Simulation summary

amorphous indium-zinc oxide (1:2 In:Zn), Zn atom (bonded to 4 O at 1.94 to 2.05 Å) (the lower in coupling of 2 such), pristine, quenched model 5; r²SCAN with semicore states (remark: such values missed their lab check; a learned potential made the glass); zinc-67 quadrupolar coupling C_Q -21.6 MHz